Computed values

Rb2BaPt2(CN)8 (P4/mmm) was studied in r²SCAN, where its mean net atomic charge of Rb from Bader analysis equals 0.90 e, its mean net atomic charge of Ba from Bader analysis equals 1.74 e, its mean net atomic charge of Pt from Bader analysis equals 0.63 e, its mean net atomic charge of C from Bader analysis equals 0.85 e and its mean net atomic charge of N from Bader analysis equals -1.45 e.

CaAuZn2Ga (Imm2) was studied in r²SCAN, where its mean net atomic charge of Ca from Bader analysis equals 1.44 e, its mean net atomic charge of Au from Bader analysis equals -1.25 e, its mean net atomic charge of Zn from Bader analysis equals -0.11 e and its mean net atomic charge of Ga from Bader analysis equals 0.03 e.

Within r²SCAN, Y4CoSe2S (P2/m) is found to have a mean net atomic charge of Y from Bader analysis of 1.68 e, a mean net atomic charge of Co from Bader analysis of -2.15 e, a mean net atomic charge of Se from Bader analysis of -1.49 e and a mean net atomic charge of S from Bader analysis of -1.60 e.

RuNb$_{6}$Ti$_{2}$ (#12) was studied in r²SCAN, where its mean net atomic charge of Ti from Bader analysis equals 0.98 e, its mean net atomic charge of Nb from Bader analysis equals -0.04 e and its mean net atomic charge of Ru from Bader analysis equals -1.74 e.